First-principles data

formula	symmetry	system	functional	remark	electron effective mass [m_e]
ordered Sn0.2Ge0.8Se0.6Te0.4	I4mm, No. 107	-1% equibiaxial strain in (110)	DFT (r2SCAN)	-	0.16
bismuth selenoiodide	P21/m, No. 11	+0.5% equibiaxial strain in (100)	mBEEF	-	0.28
HfSn3S7Se	R3m	-0.8% biaxial strain in the (0001) plane	hybrid DFT (HSE06)	-	0.40
In2WO6	I-42m, No. 121	-	DFT-PBEsol	-	0.43
delafossite CuInO2	R-3m	-	optB86b-vdW	-	0.49
C12H6S6	C2/c, No. 15	in the unit cell of C12H6Se6	r2SCAN+D3(BJ)	doubtful	2.24
A-type yttrium(III) oxide	P-3m1, No. 164	uniaxial strain ∥ [1-100]: -3.6%, transverse dimensions constant	mBJ	-	0.90
Na2SrSe2	P-3m1, No. 164	(11-20) biaxial strain, ε_∥ = +2%, ε_⊥ = 0	DFT (r2SCAN)	-	0.25